Calculated properties

Task: estimate the r²SCAN result for Ti3NiRhIrGa3 [P-6].
Answer: incompressibility 181 GPa

Task: estimate the r²SCAN result for CuSn(SO4)2 [P-1].
Answer: incompressibility 62 GPa

Task: estimate the r2SCAN+rVV10 result for the sodium scandium chloride NaScCl₄ [Pbcn].
Answer: incompressibility 24 GPa

Task: estimate the r²SCAN result for Al2TeS4 [I4/m].
Answer: incompressibility 23 GPa

Q: What does r²SCAN give for Ca2YW2O8(AsO4) [I41/a]?
A: The incompressibility is 112 GPa.

Task: estimate the r²SCAN result for intermetallic Ca₂Zn₁₇ [R3̄m].
Answer: incompressibility 80 GPa

Task: estimate the r²SCAN result for the bismuth aluminum chromium oxide BiAlCrO₆ [P4₂nm].
Answer: incompressibility 209 GPa

Q: What does r²SCAN give for Ca₂PO₃N [Pnma]?
A: The incompressibility is 100 GPa.

Task: estimate the r²SCAN result for Hf3Ru2Zn [P4/mmm].
Answer: incompressibility 174 GPa

Task: estimate the r²SCAN result for PtS-type platinous oxide.
Answer: incompressibility 211 GPa

Task: estimate the r2SCAN+rVV10 result for Rb₂Te (dirubidium telluride) [P6₃/mmc].
Answer: incompressibility 16 GPa

Q: What does r²SCAN give for Mg₂VSbO₆ [R3]?
A: The incompressibility is 186 GPa.